Simulation summary

With r2SCAN+rVV10, we obtain for LaSn3 (100)/Ta2Te3 (20-1) a work of separation W_sep of 1.00 J m-2, a closest atomic contact across the interface of 3.16 Å and a contact potential of -1.60 eV.
Calculations on cubic HfO2 (110) with a MgTe (11-20) overlayer with r2SCAN+rVV10 with HSE06 band edges yield a valence band discontinuity ΔEv (positive if higher in MgTe) of 3.16 eV and a conduction band discontinuity ΔEc (positive if higher in MgTe) of 0.84 eV.
With r2SCAN with HSE06 band edges, we obtain for Y on AlAs (001) (remark: this method failed a lab check: a barrier's change between two contacts on one III–V crystal; this method failed a lab check: a barrier's change between two nitrides or other such compounds on Si or Ge) a Schottky barrier to the conduction band of 0.36 eV and a Schottky barrier to the valence band of 1.63 eV.
Calculations on a W (110)/MoSi-terminated Mo5Si3 (110) stack with r2SCAN+rVV10 yield a work of separation W_sep of 5.00 J m-2, a work of adhesion (limited to the metal's work of cohesion) of 5.00 J m-2, an equilibrium contact angle of 74 ° and an interfacial distance of 2.07 Å.
Calculations on HfSi2(010)/Si(001) interface with C substituted for Si (incorporated dose: 1.69x10^14 at/cm2) with DFT-HSE06 (remark: another sort of site lies lower; a lone dopant may differ; an idealized interface; the same calculation in r2SCAN failed its lab check) yield an electron injection barrier at the contact of 0.40 eV and a p-type Schottky barrier height of 0.76 eV.
With r2SCAN+rVV10 with HSE06 band edges, we obtain for InAs (110) with a cubic CdS (110) overlayer, coincidence cell 2 (remark: this method missed its lab check) a valence band discontinuity ΔEv (positive if higher in CdS) of -1.43 eV and a conduction band discontinuity ΔEc (positive if higher in CdS) of 0.39 eV.
With r2SCAN+rVV10 with HSE06 band edges, we obtain for Ru (0001) on a Mg2PN3 (100) substrate (remark: this method failed a lab check: a barrier's change between two metals on one substrate) a Schottky barrier to the conduction band of 3.25 eV and a Schottky barrier to the valence band of 1.90 eV.
With DFT-r2SCAN, we obtain for MoSi2 on InAs (110) an energy per unit interface area of 1.87 J m-2.
Calculations on ZnSnP2 (100)/ZnGeAs2 (100), coincidence cell 2 with r2SCAN+rVV10 yield an ideal work of separation of 1.90 J m-2, a minimum atom–atom separation across the interface of 2.35 Å and an interfacial dipole step Δ_dip of 0.05 eV.
Calculations on a Ti (0001)/polar orthorhombic hafnia-type HfO2 (210) stack with r2SCAN+rVV10 with HSE06 band edges yield a Schottky barrier to the conduction band of 1.64 eV.
Calculations on NiSi on Si (111), with segregated Er with DFT-r2SCAN yield an energy per unit interface area of 0.64 J m-2.
With r2SCAN with HSE06 band edges, we obtain for Zr5Si3 on Ge (111) a Schottky barrier to the conduction band of 0.41 eV and a Schottky barrier to the valence band of 0.24 eV.
With DFT-HSE06, we obtain for F-43m CdS(110) on I-42d ZnSnAs2(110) (remark: not checked against measurements) a valence band discontinuity ΔEv (positive if higher in CdS) of -1.44 eV and a conduction band discontinuity ΔEc (positive if higher in CdS) of 0.00 eV.
With r2SCAN+rVV10 with HSE06 band edges, we obtain for Fd-3m HfW2(110) on Ia-3 Dy2O3(110) (remark: this method failed a lab check: a barrier's change between two metals on one substrate; 4f levels left out) a Schottky barrier to the conduction band of 1.32 eV and a Schottky barrier to the valence band of 4.17 eV.
Calculations on Pnma YScO3(001) on Pm-3m NiAl(110) with r2SCAN+rVV10 (remark: this method missed its lab check) yield a total (electronic + ionic) dielectric constant of the film's bulk phase along the interface normal of 23.9 and a bulk ε∞ of the film material along the surface normal of 4.44.
Calculations on BeO (10-10) with a SrMoO4 (101) overlayer with r2SCAN+rVV10 with HSE06 band edges yield a valence band discontinuity ΔEv (positive if higher in SrMoO4) of 0.35 eV and a conduction band discontinuity ΔEc (positive if higher in SrMoO4) of -4.06 eV.
With r2SCAN+rVV10, we obtain for P-3m1 AgScSe2(10-10) on Fd-3m C(111) a closest atomic contact across the interface of 1.97 Å.
With r2SCAN+rVV10, we obtain for CoPt (100)/Ag2O (110) (remark: this method failed a lab check: work of separation) a work of separation W_sep of 2.87 J m-2.
With r2SCAN+rVV10, we obtain for Nb4O5 (101)/Li3P (10-11) a closest atomic contact across the interface of 1.74 Å and an interface dipole (ID) of 1.51 eV.
With r2SCAN with hybrid band edges, we obtain for a-TiO1.45N0.36/monolayer WS2 (remark: a learned potential made the glass; this method failed its lab check) a conduction band discontinuity ΔEc (positive if higher in TiO1.45N0.36) of -0.058 eV and a valence band discontinuity ΔEv (positive if higher in WS2) of 1.405 eV.
Calculations on interfacial S occupying the P site at the Au(001)/InP(001) contact (incorporated dose: 1.43x10^14 at/cm2) with DFT-HSE06 (remark: the reference site may not be converged; a lone dopant may differ; an idealized interface; the same calculation in r2SCAN failed its lab check on Si and Ge) yield a segregation energy E_seg from the InP interior of -0.82 eV.
With r2SCAN+rVV10, we obtain for a Na (110)/LaOBr (001) stack (remark: this method failed a lab check: a work of adhesion's change between two substrates) a work of separation W_sep of 0.18 J m-2, a work of adhesion (limited to the metal's work of cohesion) of 0.18 J m-2 and an equilibrium contact angle of 108 °.
Calculations on Th (100)/Nb3Te4 (10-10) with r2SCAN+rVV10 yield a work of separation W_sep of 2.08 J m-2, a closest atomic contact across the interface of 3.21 Å and a contact potential of -0.37 eV.
With DFT-r2SCAN, we obtain for ScSe on ZnO (10-10) an energy per unit interface area of -2.69 J m-2.